Computed values

| Formula | Symmetry | Case | Method | Remark | Highest optical phonon frequency at Γ [cm-1] |
|---|---|---|---|---|---|
| tetragonal B1 C1 Ni4 | P4/mmm | using the Ag4BC cell parameters | PBEsol | without LO-TO splitting | 201 |
| tetragonal Co4 Ni1 Pd1 Y6 | I4/mmm | ε_[100] = -2.4%, uniaxial | PET-OMat-S (machine-learned potential) | without LO-TO splitting | 194 |